[r2SCAN meta-GGA] Zn3(VO)2(PO4)4 (Fmm2): electric field gradient Vzz at V = -2.08 ×10²¹ V/m², EFG asymmetry parameter η at the V site = 0.97, magnitude of CQ(V) = 2.61 MHz, highest NQR transition frequency for V = 0.504 MHz
[r2SCAN meta-GGA] Sc5Sn2Bi2 (Cmce): E_form = -0.79 eV per atom
[r2SCAN meta-GGA] BaLa2Ni4Ga2 (C2/m): real part of the dielectric function at 633 nm = -0.83, imaginary part of the dielectric function at 633 nm = 18
[r2SCAN meta-GGA] Ca9Mn2N8 (Cm): E_form = -0.95 eV per atom